With DFT-LDA, we obtain for (Mg, Zr) co-doped layered hexagonal AlN with 25% Mg and 25% Zr on the cation sites, layers held flat (zero external stress, random alloy modelled by one Al24Mg12Zr12N48 SQS) (remark: not checked against measurements) an a-axis lattice parameter of 3.469 Å and a cell parameter c of 4.306 Å. With HSE06 hybrid DFT, we obtain for polar orthorhombic (Pca21) ZrO2 with Ce on 3.12% of the cation sites (stress-free, one quasi-random Zr31CeO64 cell) (remark: not checked against measurements) an a-axis lattice parameter of 5.277 Å, a b-axis lattice parameter of 5.070 Å and a cell parameter c of 5.096 Å. With DFT (PBEsol), we obtain for wurtzite-type AlN with zinc substituted on 16.7% and titanium on 16.7% of the cation sites ((0001) film, in-plane biaxial strain +3%, a single quasi-random Al32Zn8Ti8N48 configuration) (remark: not checked against measurements) an a-axis lattice parameter of 3.263 Å and a cell parameter c of 4.878 Å. Calculations on wurtzite-type Al0.67Sc0.33N with zinc substituted on 4.17% and hafnium on 4.17% of the cation sites (zero external stress, random alloy modelled by one Al28Sc16Hf2Zn2N48 SQS) with DFT (PBEsol) (remark: not checked against measurements) yield an a-axis lattice parameter of 3.299 Å and a cell parameter c of 4.971 Å. Calculations on zinc-blende AlP (#216) with HSE06 (as a correction to r2SCAN forces) yield an a-axis length of 5.470 Å. In experiments on it, a = 5.451 Å (sphalerite, 298 K). With r2SCAN meta-GGA, we obtain for orthorhombic ZrRhGe (#62) (c > a > b) an a-axis length of 6.627 Å, a unit-cell parameter b of 3.999 Å and a cell parameter along the c axis of 7.568 Å. With DFT (PBEsol), we obtain for w-AlN:Y with Y at 8.33% of cation sites ((0001) film, in-plane biaxial strain -2%, a single quasi-random Al44Y4N48 configuration) (remark: not checked against measurements) an a-axis lattice parameter of 3.111 Å and a cell parameter c of 5.099 Å. With DFT (PBEsol), we obtain for anatase TiO2 ((101) film at +0.5% biaxial strain, space group C2/m, the ideal anatase cell's axes) (remark: not checked against measurements) a cell length a of 3.758 Å, a unit cell parameter b of 3.789 Å, a unit-cell edge length c of 9.586 Å, a V per formula unit of 34.12 Å3 and a maximum deviation of the cell angles from 90° of 0.4 °. Calculations on polar orthorhombic (Pca21) Hf0.5Zr0.5O2 with Ga on 6.25% of the cation sites and compensating vacancies on 1.56% of the O sites ((001) film at +1% biaxial strain, one quasi-random Hf15Zr15Ga2O63 cell) with DFT-LDA (remark: not checked against measurements) yield an a-axis lattice parameter of 5.237 Å, a b-axis lattice parameter of 5.035 Å and a cell parameter c of 4.980 Å. Calculations on w-Al0.67Sc0.33N:In with In at 8.33% of cation sites (zero external stress, random alloy modelled by one Al28Sc16In4N48 SQS) with HSE06 hybrid DFT (remark: not checked against measurements) yield an a-axis lattice parameter of 3.293 Å and a cell parameter c of 5.074 Å. Calculations on wurtzite AlN with Mg on 8.33% of the cation sites and O on 8.33% of the anion sites (stress-free, one quasi-random Al44Mg4N44O4 cell) with DFT-LDA (remark: not checked against measurements) yield an a-axis lattice parameter of 3.104 Å and a cell parameter c of 4.951 Å. With DFT-LDA, we obtain for NaCl-type GaN with Sb substituting 4.17% of the cations (zero external stress, random alloy modelled by one Ga46Sb2N48 SQS) (remark: not checked against measurements; an electronic state is unsure) an a-axis lattice parameter of 4.222 Å. Calculations on L12 ZrPt3 (#221) with r2SCAN meta-GGA yield an a-axis length of 4.022 Å. Measurements on it find a = 3.99 Å. With r2SCAN+rVV10, we obtain for bulk fcc Al (unstressed) (remark: not checked against measurements) a lattice constant a of 3.984 Å. Calculations on polar o-HfO2 with 6.25% of the cations replaced by Gd and 1.56% of the O sites left vacant as compensation ((111) film, in-plane biaxial strain 0%, a single quasi-random Hf30Gd2O63 configuration) with r2SCAN+rVV10 (remark: not checked against measurements) yield an a-axis lattice parameter of 5.246 Å, a b-axis lattice parameter of 5.038 Å and a cell parameter c of 5.082 Å. Calculations on perovskite-type SrHfO3 ((111) layer biaxially strained by +2%, P21/c space group, pseudocubic axes a, b, c sorted from shortest to longest) with DFT (PBEsol) (remark: not checked against measurements) yield a cell length a of 4.102 Å, a unit cell parameter b of 4.102 Å, a unit-cell edge length c of 4.109 Å, a V per formula unit of 69.09 Å3, an average cation–anion–cation bond angle between linked octahedra of 157.2 ° and a maximum deviation of the cell angles from 90° of 1.4 °. Calculations on AlN with 25% cation-site B doping in the layered-hexagonal (h-BN-type) phase, layers held planar (zero external stress, random alloy modelled by one Al36B12N48 SQS) with r2SCAN meta-GGA (remark: not checked against measurements) yield an a-axis lattice parameter of 3.042 Å and a cell parameter c of 4.727 Å. With DFT (PBEsol), we obtain for polar o-ZrO2 with 6.25% of the cations replaced by Gd and 1.56% of the O sites left vacant as compensation ((001) film, in-plane biaxial strain 0%, a single quasi-random Zr30Gd2O63 configuration) (remark: not checked against measurements) an a-axis lattice parameter of 5.262 Å, a b-axis lattice parameter of 5.077 Å and a cell parameter c of 5.112 Å. Calculations on zinc blende Al0.83Sc0.17N with Ga on 16.7% of the cation sites (stress-free, one quasi-random Al32Sc8Ga8N48 cell) with r2SCAN meta-GGA yield an a-axis lattice parameter of 4.475 Å. With DFT (PBEsol), we obtain for polar orthorhombic Hf0.5Zr0.5O2 (Pca2₁) with N on 3.12% of anion sites, charge-compensated by vacancies on 1.56% of O sites ((001) film, in-plane biaxial strain +2%, a single quasi-random Hf16Zr16O61N2 configuration) (remark: not checked against measurements) an a-axis lattice parameter of 5.343 Å, a b-axis lattice parameter of 5.137 Å and a cell parameter c of 5.013 Å. With DFT-LDA, we obtain for w-Al0.67Sc0.33N:Y with Y at 16.7% of cation sites ((0001) film, in-plane biaxial strain +2%, a single quasi-random Al24Sc16Y8N48 configuration) (remark: not checked against measurements) an a-axis lattice parameter of 3.460 Å and a cell parameter c of 4.704 Å. With r2SCAN+rVV10, we obtain for polar orthorhombic (Pca21) ZrO2 with Ce on 12.5% of the cation sites, with the dopants filling adjacent cation planes in turn, normal to the polar phase's a axis (stress-free, Zr28Ce4O64 cell) an a-axis lattice parameter of 5.311 Å, a b-axis lattice parameter of 5.113 Å and a cell parameter c of 5.130 Å. Calculations on filled beta-Mn-type Mo3Pt2N with r2SCAN meta-GGA yield an a-axis length of 6.853 Å. With r2SCAN+rVV10, we obtain for w-Al0.67Sc0.33N:B with B at 16.7% of cation sites ((0001) film, in-plane biaxial strain -1%, a single quasi-random Al24Sc16B8N48 configuration) (remark: not checked against measurements) an a-axis lattice parameter of 3.186 Å and a cell parameter c of 4.901 Å.